1. bare Mo(110) versus amorphous Si3N4 with 4.3 NH2 and 4.3 NH per nm², initial uptake of Mo(CO)6 after the inhibitor pivalic acid (100 Pa; a layer with a one-molecule gap in each cell wherever it stays), precursor at 10 Pa: transition-state theory on rev-vdW-DF2//r²SCAN+rVV10 (no better than guessing on published processes) (remark: this method missed its lab check on sticking probabilities; first steps on ideal surfaces, not a film's selectivity; one patch of a glass that a learned potential made; the slab has a lower form; this approach missed its lab check on selectivity; uptake on Mo(110) is rough) lg of the substrate-to-substrate uptake rate ratio, Mo(110) divided by Si3N4, T = 150 °C 16.4, lg of the substrate-to-substrate uptake rate ratio, Mo(110) divided by Si3N4, T = 250 °C 14.0